| Compound | Space group | System | experiment | Method | Remark | Result |
|---|---|---|---|---|---|---|
| CuNi$_{2}$ | Fm$\bar{3}$m | at 20 GPa | - | PET-OMat-S (machine-learned potential) | - | mean atomic volume 11.8 A^3/atom |
| α-Ga$_{2}$O$_{3}$ | - | - | band gap = 5.1 eV (α, corundum) | HSE06@PBE | - | computed band gap E$_{g}$ 3.97 eV |
| CdHgSe$_{2}$ | P3m1 | at 2 GPa | - | PBEsol+D3(BJ) | - | computed band gap E$_{g}$ 0.00 eV |
| Bi$_{2}$S$_{3}$ | - | 2D sheet, +1% biaxial strain in its plane | - | DFT-r2SCAN | - | electron band mass 0.24 m0 |
| In$_{6}$ClBr$_{5}$ | C2/m | - | - | SevenNet-l3i5 (machine-learned potential) | - | ΔH$_{f}$ -0.71 eV atom⁻¹ |
| wolframite-type ScNbO4 | P2/c | -2% biaxial strain in the (001) plane | - | rSCAN | doubtful | directional harmonic mean hole mass ⟨1/m$_{h}$*⟩⁻¹ 1.223 m0 |
| PbSiN2 | P3m1 | -1% biaxial strain in the (0001) plane | - | DFT (LDA) | - | directional harmonic mean hole mass ⟨1/m$_{h}$*⟩⁻¹ 0.400 m0 |
| BiFe$_{2}$AsO$_{6}$ | R3 | no spin | - | SCAN | - | electronic DOS in a window of about ±0.2 eV centered on the Fermi energy 0.586 states/eV per atom |